First-principles data

| crystal | symmetry | case | functional | remark | formation energy [eV] |
|---|---|---|---|---|---|
| Ba3LaSn2O9 | P-3m1 | neutral O vacancy (6-fold site), 30-atom cell, from the pure elements | optB88-vdW | doubtful: it includes the strain energy of another functional's geometry | 0.38 |
| Ag3GaBi3S8 | R-3m | neutral Ga-on-Ag antisite, 30-atom cell, from the pure elements | DFT-r2SCAN | - | -1.14 |
| SnSi7Ge8 | P-42m | neutral Si vacancy (site 2 of 4), 32-atom cell, from the pure elements | LAK | doubtful: it includes the strain energy of another functional's geometry | 2.90 |
| VHfSi2O7 | C2 | neutral missing oxygen atom (Va_O) (site 2 of 4), pure-element reservoirs, 33-atom supercell | DFT-HSE06 | - | 5.95 |